DFT results

beta-SrCN2 in R-3m, rhombohedral, (0001)-plane biaxial strain: -0.8% by PET-OMAD-S (machine-learned potential) → directionally averaged lattice thermal conductivity κL at 300 K 9.915 W/m-K, basal-plane (⊥ c) lattice thermal conductivity at T = 300 K 9.778 W/m-K, lattice thermal conductivity κL along c at 300 K 10.19 W/m-K, mean phonon thermal conductivity κph at 300 K, excluding phonon-isotope scattering 9.957 W/m-K
rock-salt TiN in Fm-3m, +1% biaxial strain in the (110) plane by SevenNet-0 (machine-learned potential) → E(ε) − E(0) 2.997 meV/atom, average in-plane normal stress (+ tensile, − compressive) 4.966 GPa